Computed values

monoclinic palladium diselenide
functional: r2SCAN+rVV10
formation energy: -0.33 eV per atom